1. Ag₄Au₄Te (space group I4/mmm, tetragonal), 197Au Mössbauer spectrum: r²SCAN Mössbauer quadrupole splitting of gold 0.21 mm/s, Au-site V_zz 1.91 ×10²¹ V/m², EFG asymmetry (Au) 0.58
2. NaZn(CO3)(OH) (space group Pc): r²SCAN root mean square displacement (RMSD) of O along the crystallographic a axis at 298 K 0.137 Å, r.m.s. amplitude of vibration of oxygen parallel to the b axis at 298 K 0.111 Å, rms displacement of O along c at 298 K 0.108 Å
3. Ag3VO4 (space group C2/c), on the r2SCAN structure: G₀W₀@r2SCAN, plus r2SCAN's shift by spin-orbit coupling computed direct band gap 2.58 eV
4. Ni₃Ir (space group Pnma, orthorhombic): r²SCAN Ir-site V_zz -2.25 ×10²¹ V/m², EFG asymmetry (Ir) 0.34, Ir quadrupolar coupling magnitude 44.5 MHz, Ir NQR frequency ν_NQR (highest line) 22.7 MHz
5. IrPt (space group R3̄m, rhombohedral), 193Ir Mössbauer spectrum: r²SCAN Mössbauer quadrupole splitting of iridium 0.51 mm/s, Ir-site V_zz 3.31 ×10²¹ V/m², EFG asymmetry (Ir) 0.00
6. Ba₃ZnPtO₆ (space group R3̄c, rhombohedral), O interstitial, growth conditions giving the lowest defect formation energy: r2SCAN with HSE06 band edges formation energy ΔE_f with the Fermi level at the center of the bandgap 1.31 eV
7. BaMgO₂ (space group Cmcm, orthorhombic), Mg interstitial: r2SCAN with HSE06 band edges (remark: further charges may be stable) donor ionization energy (+/0) 0.04 eV
8. CuZnTi(PO4)3 (space group R3c), neutral Ti vacancy, Ti-rich: r²SCAN (remark: ends as Zn on Ti's site, 4.9 Å from a vacancy of Zn) ΔE_f 15.48 eV
9. BaPdAs₂ (space group Cmcm, orthorhombic), n-type conduction: r2SCAN + spin-orbit coupling (remark: The undoped crystal's own electrons and holes change the coefficient by 10 μV/K or more up to 10²¹ per cm³ at 300 K, up to 10²¹ at 600 K and up to 10²¹ at 900 K, and the second set's often at heavier doping and lower temperature too. Those values, of which some even have their sign reversed, hang on the overlap, and on giving electrons and holes the same relaxation time. r2SCAN can close a real gap) Seebeck coefficient S at T = 600 K and doping concentration 1e+21 cm⁻³ -5 uV/K
10. Hf₃TiO₈ (space group P1̄, triclinic), Hf antisite on the Ti site, growth conditions giving the lowest defect formation energy: r2SCAN with HSE06 band edges (remark: further charges may be stable; Its formation energy is below zero at every Fermi level, so either the crystal takes up this defect in bulk, or a competing phase that would limit it isn't listed) formation energy ΔE_f with the Fermi level at the center of the bandgap -0.23 eV
11. RbHgInI₂ (space group C2/m, monoclinic): r2SCAN+rVV10 Hg quadrupolar coupling magnitude 51.3 MHz, Hg NQR frequency ν_NQR (highest line) 25.7 MHz
12. Ca5Ge2Bi (space group I4/mcm): r²SCAN nearest-neighbour Ge–Ge distance 2.67 Å, nearest-neighbour bond length d(Ca–Ge) 3.08 Å, nearest-neighbour bond length d(Ca–Bi) 3.36 Å
13. KO₂ (space group Immm, orthorhombic): r²SCAN O quadrupolar coupling magnitude 14.7 MHz, O NQR frequency ν_NQR (highest line) 3.95 MHz
14. Sr₂AuZn₃Sn₄ (space group P4̄m2, tetragonal): r²SCAN lowest bulk plasmon energy 12.09 eV, hyperbolic bandwidth 0.24 eV
15. TiCo4Si2 (space group P42/mnm): r2SCAN + spin-orbit coupling Ti orbital magnetic moment (spin quantization axis along c) 0.023 Bohr magnetons, Ti orbital moment for magnetization along the a axis 0.007 Bohr magnetons
16. Sr₂MgGe₂O₇ melilite, Ge antisite on the Mg site: r2SCAN with HSE06 band edges (remark: further charges may be stable) ZPL energy for hole capture by the 0 charge state 3.56 eV, Franck-Condon shift d_FC for capture of a hole by a center of charge 0 1.79 eV, average phonon energy for hole capture in charge state 0 47 meV, lower limit on the Huang–Rhys factor for hole capture by a center of charge 0 38.4, classical barrier ΔE_b for non-radiative hole capture in the 0 charge state 0.44 eV, emission maximum assuming radiative hole capture by a center of charge 0 1.77 eV
17. SrAuScSe₃ (space group P2₁/m, monoclinic): r²SCAN Au-site V_zz 17.3 ×10²¹ V/m², EFG asymmetry (Au) 0.08
18. CaHgAl₂Br₈ (space group R3̄, rhombohedral): r2SCAN+rVV10 Hg quadrupolar coupling magnitude 17.8 MHz, Hg NQR frequency ν_NQR (highest line) 8.89 MHz
19. Fr₂CaZn₃F₁₂ (space group R3̄m, rhombohedral): HSE06 computed band gap E_g 0.16 eV
20. α-Al₂O₃, Cl replacing O neighboring La replacing Al: HSE06 binding energy ((Cl(O)-La(Al))²⁺ formed from Cl(O)⁺ + La(Al)⁺, energy released on pairing) 0.48 eV, binding energy ((Cl(O)-La(Al))⁺ formed from Cl(O)⁺ + La(Al)⁰, energy released on pairing) 0.68 eV
21. MnAlO₄ (space group I4₁md, tetragonal): HSE06 magnitude of the largest Mn magnetic moment within atomic spheres 2.71 Bohr magnetons, magnitude of the largest O magnetic moment within atomic spheres 0.57 Bohr magnetons
22. La2IrPdAs2O2 (space group P-4m2), 193Ir Mössbauer spectrum: r²SCAN Mössbauer quadrupole splitting of iridium 0.34 mm/s, Ir-site V_zz 2.17 ×10²¹ V/m², EFG asymmetry (Ir) 0.00
23. Mg₄NiIrIn₂ (space group P6̄m2, hexagonal): r²SCAN Ir quadrupolar coupling magnitude 27.8 MHz, Ir NQR frequency ν_NQR (highest line) 13.9 MHz
24. Mn2AuSe4 (space group C2/m): r2SCAN + spin-orbit coupling orbital magnetic moment of manganese with spins along [4 0 1̄] 0.033 Bohr magnetons, orbital magnetic moment of gold with spins along [4 0 1̄] 0.016 Bohr magnetons, orbital moment μ_L of Mn for b-axis magnetisation 0.021 Bohr magnetons